DFT results

* LuSc3Zn2In2 [I4mm]: PET-OMAD-S (machine-learned potential) shear modulus (VRH average) 33.35 GPa, Hill Young's modulus EH 86.74 GPa, Γ-point frequency of the computational cell's topmost phonon branch 227.2 cm^-1, ΔE_mix vs. P4/mmm Sc2ZnIn and P4/mmm Lu2ZnIn 20.14 meV atom⁻¹, ν_VRH 0.300, polycrystalline longitudinal sound velocity 4.140 km/s
* SrNi2P2 [I4/mmm]: SevenNet-0 (machine-learned potential) shear modulus (VRH average) 25.53 GPa, Hill Young's modulus EH 68.08 GPa, single-crystal elastic constant C11 134.2 GPa, single-crystal elastic constant C12 41.68 GPa, single-crystal elastic constant C13 57.06 GPa, single-crystal elastic constant C33 66.55 GPa
* Au9InSb2 [P-3m1]: MACE-MPA-0 (machine-learned potential) shear modulus (VRH average) 3.76 GPa, Hill Young's modulus EH 11.14 GPa, single-crystal elastic constant C11 106.1 GPa, single-crystal elastic constant C12 99.92 GPa, single-crystal elastic constant C13 107.1 GPa, single-crystal elastic constant C33 114.9 GPa
* Mg7In [Fm-3m]: PET-MAD-S 1.6 (machine-learned potential) shear modulus (VRH average) 18.63 GPa, Hill Young's modulus EH 48.35 GPa, single-crystal elastic constant C11 54.58 GPa, single-crystal elastic constant C12 32.34 GPa, single-crystal elastic constant C44 26.34 GPa, ν_VRH 0.297